Formula, Symmetry, System, experiment, Theory, Remark, Surface energy per unit area [J/m²]
(100)-oriented tetragonal BaNiS2 surface, P4/nmm, 8.7 Å film, -, DFT (r2SCAN), doubtful: it includes the strain energy of another functional's geometry, 0.70
(11-20)-oriented WZ AlAs surface, -, 16.0 Å film, -, DFT (r2SCAN), doubtful: it includes the strain energy of another functional's geometry, 0.79
(001)-oriented B1 SiC surface, -, 12.2 Å film, SiC (phase not stated): mean surface energy = 2.8 J/m² (ceramic), PBE+D3, doubtful: it includes the strain energy of another functional's geometry, 1.77
SrMg2N2, P-3m1, "(11-20) surface, 7.3 Å film", -, DFT (PBEsol), doubtful: it includes the strain energy of another functional's geometry, 1.54
(10-10)-oriented hcp Ni surface, -, 10.6 Å film, "Ni (Fm-3m): mean surface energy = 1.94 J/m² (at melting point, in vacuum, zero creep)", vdW-DF-cx, doubtful: it includes the strain energy of another functional's geometry, 2.81
(010)-oriented orthorhombic HfPdSi surface, Pnma, 5.8 Å film, -, DFT (PBEsol), doubtful: it includes the strain energy of another functional's geometry, 2.50
(001)-oriented orthorhombic Mn2Co surface, Fmmm, 12.0 Å film, -, DFT (PBEsol), -, 3.29
(0001)-oriented corundum-type Rh2O3 surface, -, 7.0 Å film, -, PET-OMat-S+D3(BJ) (machine-learned potential), -, 1.64
(001)-oriented anticotunnite Na2S surface, -, 4.2 Å film, -, DFT (PBE), doubtful: it includes the strain energy of another functional's geometry, 0.30
(100)-oriented tetragonal LaVO4 surface, I41/amd, 11.3 Å film, -, WC, -, 0.48
(001)-oriented orthorhombic AuGa surface, Pnma, 6.5 Å film, -, DFT (PBE), -, 0.68
PtNiSi2, Pmn21, "(100) surface, 7.0 Å film", -, DFT (PBE), -, 1.63
(100)-oriented monoclinic NbReSi4 surface, C2/m, 15.9 Å film, -, PET-OMat-S (machine-learned potential), -, 1.79
(010)-oriented monoclinic In4GaAlN6 surface, Cm, 5.1 Å film, -, DFT (PBEsol), -, 1.66
(100)-oriented tetragonal Cd2ZnS2Se surface, I-4m2, 8.1 Å film, -, r2SCAN+D3(BJ), doubtful: it includes the strain energy of another functional's geometry, 0.55
(100)-oriented orthorhombic AgCuNiSn surface, Pmn21, 8.9 Å film, -, DFT (LDA), doubtful: it includes the strain energy of another functional's geometry, 1.30